DFT results

| Formula | Case | Functional | Remark | Result |
|---|---|---|---|---|
| the aqueous oxidation of the Ge-H bond of GeH(GeH3)2-H (a cluster model of germanium) by Cl2 | 3 further explicit waters, etchant at 1 mol/L | LC-ωPBE-D3(BJ)/SMD//B3LYP-D4 | this method missed its lab check | complexation free energy at 25 °C (reactant complex minus separated reactants) 33.8 kJ/mol; ΔG of the product complex vs. separated reactants (25 °C) -285.2 kJ/mol |
| the aqueous cleavage of the Hf-O bond of Hf(OH)3-OSi(OH)3 (a cluster model of a silicate of Hf) by acid hydrolysis with H3O⁺ | 3 further explicit waters, etchant at 1 mol/L, hydrolysis | r2SCAN-D4/SMD//B3LYP-D4 | this method missed its lab check; includes the metal's uptake of water; the metal may hold too few waters; forms with a further bridge, which can be much lower, were left out | complexation free energy at 25 °C (reactant complex minus separated reactants) -60.7 kJ/mol; ΔGTS relative to the free reactants for Hf–O bond scission at 25 °C -1.4 kJ/mol; ΔG of the product complex vs. separated reactants (25 °C) -39.5 kJ/mol |